First-principles data

| Compound | Space group | System | Functional | Remark | Result |
|---|---|---|---|---|---|
| Ca1 Ge2 Mg1 O6 | C2/c, monoclinic | Sb at the Ge position | r2SCAN with HSE06 band edges | - | 300 K emission peak width (FWHM) for capture of a VBM hole by the 0 charge state 0.78 eV |
| lithium aluminum telluride (LiAlTe2) | I-42d, tetragonal | N at the Te position | r2SCAN+rVV10 with HSE06 band edges | further charges may be stable | emission FWHM at 300 K for electron capture in charge state 0 0.44 eV |
| ordered Mg0.5Cd0.5O | R-3m, rhombohedral | O-site vacancy | r2SCAN with HSE06 band edges | further charges may be stable | 300 K emission peak width (FWHM) for capture of a VBM hole by the +1 charge state 0.50 eV |
| Na2Sb4O7 | C2/c | Mg on Na's site | r2SCAN with HSE06 band edges | - | 300 K emission peak width (FWHM) for capture of a VBM hole by the 0 charge state 0.74 eV |